Simulation summary

crystal  symmetry  case  theory  calculated Eg [eV]
(0 1 0) Cd3SeTe2 surface  Imm2  t_film = 13.5 Å  DFT-LDA  0.97